transition-state theory on ωB97M-V//r2SCAN+rVV10 gives (cyclopentadienyl)tris(dimethylamido)hafnium adsorbed on a full inhibitor layer of butanoic acid (bound by nPrCOOH + OH* → C4H7O2* + H2O; 3.4 per nm²) on OH-terminated amorphous SiO2 (4.1 OH nm⁻²) (1.45 nm² cell, gas at 10 Pa) (remark: not checked against measurements; one patch of a glass that a learned potential made; the slab has a lower form; with estimated vibrations) a log10 θ_eq of the intact molecule at 250 °C, neglecting reactions of -6.8.

transition-state theory on ωB97M-V//r2SCAN+rVV10 gives H2 adsorbed on a full inhibitor layer of hexafluoroacetylacetone (enol) (bound by Hhfac + NH2* → C5HO2F6* + NH3; 1.7 per nm²) on amorphous Si3N4 with surface densities of 4.3 NH2 and 4.3 NH per nm² (1.16 nm² cell, gas at 10 Pa) (remark: r2SCAN+rVV10 missed its lab check on layers' densities and losses; one patch of a glass that a learned potential made; the slab has a lower form) a log10 θ_eq of the intact molecule at 250 °C, neglecting reactions of -7.0.

transition-state theory on rev-vdW-DF2//r2SCAN+rVV10 gives ethanethiol adsorbed on amorphous Al2O3 with 7.2 OH per nm² (1.11 nm² cell, gas at 10 Pa) (remark: not checked against measurements; one patch of a glass that a learned potential made; the slab has a lower form) a log10 θ_eq of the intact molecule at 250 °C, neglecting reactions of -6.4.

transition-state theory on r2SCAN+rVV10 gives MoOF4 adsorbed on a full inhibitor layer of acetylacetone (enol) (bound by Hacac → C5H7O2* + ½ H2; 3.3 per nm²), less one molecule per cell, on clean Mo(110) (1.54 nm² cell, gas at 10 Pa) (remark: not checked against measurements; with estimated vibrations) a log10 θ_eq of the intact molecule at 400 °C, neglecting reactions of 0.0.

transition-state theory on optB88-vdW//r2SCAN+rVV10 predicts that tetrakis(dimethylamido)hafnium adsorbed on a full inhibitor layer of hexafluoroacetylacetone (enol) (bound by Hhfac → C5HO2F6* + ½ H2; 2.7 per nm²) on bare Cu(111) (1.48 nm² cell, gas at 10 Pa) (remark: not checked against measurements; with estimated vibrations) has a log10 θ_eq of the intact molecule at 250 °C, neglecting reactions of -8.1.

transition-state theory on rev-vdW-DF2//r2SCAN+rVV10 gives tetrakis(dimethylamido)molybdenum adsorbed on a full inhibitor layer of (dimethylamino)trimethylsilane (bound by SiMe3(NMe2) → SiC5H14N* + ½ H2; 2.0 per nm²) on clean W(110) (1.48 nm² cell, gas at 10 Pa) (remark: not checked against measurements; with estimated vibrations) a log10 θ_eq of the intact molecule at 250 °C, neglecting reactions of -10.5.

transition-state theory on optB88-vdW//r2SCAN+rVV10 gives RuO4 adsorbed on a full inhibitor layer of 2,2,6,6-tetramethyl-3,5-heptanedione (enol) (bound by Hthd → C11H19O2* + ½ H2; 1.9 per nm²) on clean Ru(0001) (1.57 nm² cell, gas at 10 Pa) (remark: not checked against measurements; the adsorbed precursor is ionized, so this holds only at about one per cell; with estimated vibrations) a log10 θ_eq of the intact molecule at 250 °C, neglecting reactions of -1.5.

transition-state theory on ωB97M-V//r2SCAN+rVV10 gives HfCl4 adsorbed on a full inhibitor layer of butylamine (bound by BuNH2 + OH* → C4H10N* + H2O; 4.2 per nm²), less one molecule per cell, on amorphous HfO2 with 6.7 OH per nm² (1.19 nm² cell, gas at 10 Pa) (remark: not checked against measurements; one patch of a glass that a learned potential made; with estimated vibrations) a log10 θ_eq of the intact molecule at 250 °C, neglecting reactions of 0.0.

transition-state theory on rev-vdW-DF2//r2SCAN+rVV10 predicts that tricarbonyl(trimethylenemethane)ruthenium adsorbed on a full inhibitor layer of 1,2,4-triazole (bound by triazole → C2H2N3* + ½ H2; 5.6 per nm²) on TiN(100) (clean surface) (1.78 nm² cell, gas at 10 Pa) (remark: not checked against measurements; with estimated vibrations) has a log10 θ_eq of the intact molecule at 250 °C, neglecting reactions of -9.3.

transition-state theory on rev-vdW-DF2//r2SCAN+rVV10 predicts that dichlorobis(cyclopentadienyl)hafnium adsorbed on OH-terminated amorphous Ta2O5 (4.7 OH nm⁻²) (1.27 nm² cell, gas at 10 Pa) (remark: not checked against measurements; one patch of a glass that a learned potential made; the slab has a lower form) has a log10 θ_eq of the intact molecule at 250 °C, neglecting reactions of -3.0.